Calculated properties

Compound  Symmetry  Case  Theory  Remark  Surface energy [J/m²]
BaPtZn  Pnma  (210) surface  r²SCAN  perhaps lowered by a distortion  0.56